r²SCAN predicts that an arsenic-on-silicon substitution (AsSi) (site 3 of 3) in Ir3 Pt1 Si4 Y2 (space group No. 21) (substitution level 1/12) has a DOS near EF (about ±0.4 eV) of 0.409 states/eV per atom.

r²SCAN predicts that the (110) surface of Ba2Nb2O7 (space group C2/m) (18.6 Å film) has an ionization energy of 6.35 eV.